With LDA, we obtain for polar orthorhombic (Pca21) Hf0.5Zr0.5O2 with Al on 6.25% of the cation sites and compensating vacancies on 1.56% of the O sites ((001) film at +1% biaxial strain, one quasi-random Hf15Zr15Al2O63 cell, uniform polarization reversal with the polar and spacer layers swapping roles) (remark: not checked against measurements) a polarization reversal barrier of 27.8 meV per formula unit, an energy difference between the reversed and initial states at fixed dopant positions of 19.9 meV per formula unit and a c-axis spontaneous polarization, half the polarization change on switching of 42.9 μC cm⁻². With r2SCAN, we obtain for the recoil ejection of H from the surface of AlN(0001) with a 75:25 OH/H₂O termination of the top Al atoms (topmost H, bonded to 1 surface O atom, initial velocity along the outward normal, 1.00 nm² supercell, T = 0 K) a H–O internuclear separation for the bond holding it to the surface before the recoil is applied of 0.96 Å, a pre-recoil Bader charge QB of the H that receives the kick of 0.62 e and an average Bader charge on the bonded O neighbours prior to recoil of -1.45 e. Calculations on the reaction AlH(CH3)2* → AlH(CH3)* + CH3* on Al-terminated γ-TiAl(110) precovered with 17.5 F per nm² (1.37 nm² cell) with optB88-vdW//rev-vdW-DF2 (remark: this method puts whole depositions too far uphill; the surface itself rearranges; an adsorbed state may be short-lived; it may split as it lands; the layer rearranges into a lower form than its reference; the layer has a lower arrangement that the search missed; the search may have missed a lower arrangement of the layer; may include a further rebuilding of the surface) yield a reaction energy E_rxn, non-interacting separate adsorbates of -0.60 eV. Calculations on Be on C's site in Ti3SiC2 (space group P63/mmc) with optB86b-vdW on r2SCAN geometries (remark: not checked against measurements) yield a Be impurity formation energy, referenced to bulk Be and diamond of 3.64 eV. Calculations on a C vacancy near the interface of SiO2 on 4H-SiC(1-100) (0.2 Å into the 4H-SiC from interface 2, at a site bonded to 1 O + 3 Si) with HSE06 (remark: one site in one model; a metastable level; the defect moves or rebonds away from this site; includes a wider rearrangement of the stack; this method missed its lab check) yield a +1/0 CTL referenced to the VBM of amorphous SiO₂ of 2.59 eV and an EC − Et (+1/0, a-SiO₂) of 4.89 eV. Calculations on gaseous In(NMe2) (name: (dimethylamido)indium) with binary-encounter-Bethe (BEB) theory on G0W0 levels//ωB97X-D3(BJ) (remark: this method missed its lab check) yield a maximum total electron-impact ionization cross section of 13.8 Å². Calculations on the gas-phase dissociative ionization e⁻ + SbCl2(NHtBu) → SbCl(NHtBu)⁺ + Cl + 2 e⁻ with CCSD(T)//ωB97X-D3(BJ) (remark: not checked against measurements) yield a reaction threshold energy from thermochemistry at 0 K of 10.21 eV. Calculations on Rh(cyclo[CCHCHCHCH]) adsorbed on Si-terminated MnP-type RhSi(011) (axes b < a < c) precovered with 15.2 Si per nm² (1.58 nm² surface supercell) with rev-vdW-DF2 (remark: the surface itself rearranges; an adsorbed state may be short-lived) yield a q_ads (Bader) of -1.54 e, an adsorption-induced work function change of -0.46 eV and a highest unscaled harmonic adsorbate frequency ω_max of 3153 1/cm. Calculations on I at a vacancy trap on the Al sublattice of TiAl₃ intermetallic (space group I4/mmm, #139) (lowest-energy Al site, I coordinated by 4 Ti and 8 Al, vacancy formation energy included, I referenced to I2 gas and Al to the pure element) with r2SCAN+rVV10 on rescaled r2SCAN geometries (remark: not checked against measurements) yield an E_sol (no ZPE) of 1.98 eV and a solution energy with zero-point vibrational energy (ZPVE) evaluated at the r2SCAN level of 2.00 eV. Calculations on a Zn atom (bonded to 4 O; 3.69 Å from the defect) at an O vacancy (charge +2; the missing O was bonded to 2 Ga and 1 Zn; nearest metals Ga at 2.0 Å, Ga at 2.1 Å, Zn at 2.5 Å, Ga at 3.6 Å and Zn at 3.7 Å) in amorphous ternary oxide containing gallium and zinc in a mole ratio of 5 to 1 with HSE06 on r2SCAN geometries (remark: such values missed their lab check; a learned potential made the glass) yield a ⁶⁷Zn quadrupole coupling constant (C_Q) of 45.6 MHz. With LC-ωPBE-D3(BJ)/SMD//B3LYP-D4, we obtain for the aqueous oxidation of the Si-H bond of Si(OH)₃-H by H₂O₂ with F⁻ (3 additional explicit water molecules, 1 M preassociated etchant, stepwise oxidation) (remark: this method missed its lab check) a G_rel of the reactant complex (RC) at 25 °C, with the infinitely separated reactants set to zero of 5.5 kJ mol⁻¹, a free energy of TS1 with respect to the isolated reactants at 25 °C (Si–O formation with 3 H transfers) of 79.5 kJ mol⁻¹, a ΔG(separated reactants → intermediate adduct) at 25 °C of 54.9 kJ mol⁻¹, a TS2 free energy relative to the sum of the isolated reactants (H-O forms as Si-H and O-O break with H transfer, T = 25 °C) of 122.6 kJ mol⁻¹ and a Gibbs free energy of the product complex relative to the separated reactants at 25 °C of -441.8 kJ mol⁻¹. Calculations on the reaction Ru(dmbd)(CO)3* → Ru(CH3C(CH)C(CH2)CH3)(CO)3* + H* on Ru(0001) precovered with 7.5 NH per nm² (1.59 nm² cell, dmbd: 2,3-dimethylbutadiene) with harmonic transition-state theory on optB88-vdW//rev-vdW-DF2 (remark: the same calculation in rev-vdW-DF2 missed its lab check on clean surfaces' barriers; a ligand is bound by another atom than usual; the layer has a lower arrangement that the search missed; may be too fast, as any rise to the separated fragments isn't counted) yield a log10 kf(200 °C) in s⁻¹ of 4.6, a log10 kf(300 °C) in s⁻¹ of 6.2 and a log10 kf(400 °C) in s⁻¹ of 7.4. With rev-vdW-DF2, we obtain for SiHCl₂(ads) on (Co,Si)-terminated CoSi(100) (Si precoverage = 13.7 atoms/nm²) (1.17 nm² surface supercell) a q_ads (Bader) of -0.16 e, an adsorption-induced work function change of 0.31 eV and a highest unscaled harmonic adsorbate frequency ω_max of 2160 1/cm. With a mean-field microkinetic model on optB88-vdW//rev-vdW-DF2 (worse than guessing on published processes), we obtain for thermal Rh ALD on Rh(111) using a Rh(EtCp)(CO)2/O₃/H₂ pulse sequence (doses: 10 Pa for 2 s then 100 Pa for 10 s then 100 Pa for 10 s, with 5 s purges) (remark: this model missed its lab check; the model has no sink for the precursor's carbon, so any that stays limits growth; no growth of Rh; that may be false, as this functional puts deposition too far uphill; not yet steady) a net Rh GPC at 100 °C of 0.12 atoms/nm². With r2SCAN+rVV10//rev-vdW-DF2, we obtain for Ir(CH₂CHCH₂)(CO)₃* → Ir(CH₂CHCH₂)(CO)₂* + CO* on Ir(100) (remark: the same calculation in rev-vdW-DF2 missed its lab check; it probably has a faster way to split) a forward activation barrier from the adsorbed reactant of 0.06 eV and an Ea,app (from the gas-phase reactant) of -5.72 eV. With PBE0-D3(BJ)//ωB97X-D3(BJ), we obtain for the initial complex of IrCl₃ with SiH(CH₃)₃ on the gas-phase ligand-exchange pathway to IrHCl₂ + SiCl(CH₃)₃ (total spin 1) (remark: not checked against measurements; strong spin-orbit coupling is left out) a H_rel (298 K, separated reactants as zero) of -141.8 kJ mol⁻¹. Calculations on TaH2Cp2 adsorbed on N-terminated ε-TaN(10-11) with r2SCAN+rVV10//rev-vdW-DF2 (remark: the same calculation in rev-vdW-DF2 missed its lab check; an adsorbate's ring lies on the surface, and has nearly left its metal) yield a formation energy referenced to solid Ta and gas-phase CH₄ and H₂ of 7.91 eV. With PBEsol on r2SCAN geometries, we obtain for a cadmium dopant on an aluminum site (Cd_Al) in Mo₃Al intermetallic (space group Pm-3n, #223) (chemical-potential range limited by precipitation of the pure elements or by vacancies forming spontaneously, without other compounds as competing phases) (remark: not checked against measurements) a Cd impurity formation energy in the Mo-rich limit, referenced to bulk Cd of 1.24 eV and a Cd impurity formation energy in the Al-rich limit, referenced to bulk Cd of 2.19 eV. With r2SCAN, we obtain for the nitrogen-vacancy pair (N_As–v_As) in zinc blende GaAs (charge +3, Cs symmetry, local vibrational mode: the 2nd highest of 3) an isotopic shift in harmonic frequency on replacing the defect's ¹⁴N with ¹⁵N of -14.3 1/cm. Calculations on an In vacancy near the interface of Al2O3 on As-terminated In0.5Ga0.5As(001) (5.4 Å into the In0.5Ga0.5As from interface 2, the lower As-terminated (001) face of In0.5Ga0.5As against Al2O3, at a site bonded to 4 As) with TASK (remark: one site in one model; the defect moves or rebonds away from this site; the same calculation in HSE06 missed its lab check) yield an effective correlation energy U for defect charge q = +2 of -0.01 eV, an effective correlation energy U for defect charge q = +1 of 0.60 eV and an effective correlation energy U for defect charge q = 0 of -0.25 eV. With HSE06 ΔSCF on r2SCAN+rVV10 geometries, we obtain for a C atom (bonded to 3 H and N; one of 8 alike) of intact adsorbed Ti(NMe2)4 on unpassivated silicon (100) in the p(2×2) tilted-dimer structure (surface coverage 0.85 nm⁻²) (remark: not checked against measurements; partly dissociated, with a bond stretched by over 18%) a C 1s BE shift, ref. C bonded to 3 H and N in gaseous Ti(NMe2)4, averaged over 8 such atoms of -0.12 eV. Calculations on the ligand transfer F* + SOCl2 → Cl* + SOFCl, which hands Cl to a top Al atom (originally bonded to 4 F and 2 O) on glassy AlOF (surface unit cell of 1.39 nm²) with HSE06-D3(BJ)//r2SCAN+rVV10 (remark: r2SCAN+rVV10 missed its lab check on barriers; a higher saddle may lie on the way; a lower path may exist; one site of one small amorphous model; the barrier may be largely the molecule's release from another site; the starting site has a lower form) yield an Ea from the adsorbed state of 1.61 eV, an ETS − E_separated reactants of 0.60 eV and a reverse reaction barrier with the products still adsorbed of 0.04 eV. With r2SCAN, we obtain for a Ga atom (bonded to 4 O; 3.24 Å from the defect) at interstitial H (charge -1; as H on metal; nearest metals Zn at 1.7 Å, Ga at 1.7 Å, Zn at 2.7 Å, Zn at 3.0 Å and Zn at 3.1 Å) in amorphous ternary oxide containing gallium and zinc in a mole ratio of 1 to 2 (remark: such values missed their lab check; a learned potential made the glass; usually not the lowest form at this charge) a ⁷¹Ga quadrupolar coupling constant C_Q of 16.7 MHz and an asymmetry parameter η of the electric field gradient tensor of 0.81. Calculations on a vacant O site near the amorphous Al₂O₃/monolayer MoS₂ interface (6.2 Å into the amorphous Al2O3 from interface 1, total charge +1, reaction: H in the O vacancy → the vacancy + H on a nearby anion) with HSE06+D3(BJ) (remark: one path at one site in one model; may include a change elsewhere in the stack; not checked against measurements) yield an activation energy of the forward reaction of 3.06 eV, a back-reaction barrier, Eb,rev of 0.85 eV and an energy of reaction (final minus initial state) of 2.21 eV.